- (0001) surface of ruthenium carrying 4.0 F per nm² on the terrace, etch step *RuF5 + *F → RuF6(g) (the Ru is an adatom, and takes F from the terrace), 1.01 nm² cell: r2SCAN+rVV10 (remark: not checked against measurements) reaction energy to the adsorbed product in its lowest form found 1.25 eV